First-principles data

TiN-gated HfO2/SiO2 (1.8 nm/0.75 nm) dielectric stack with 1 Al plus 1 Y on cap-plane sites by PBEsol -> work of separation 5.44 J/m²
CoSi2 on Si, type B, 1/3 Al in plane 1, doped to 2 × 10²⁰ cm⁻³ by PBEsol -> work of separation 3.11 J/m²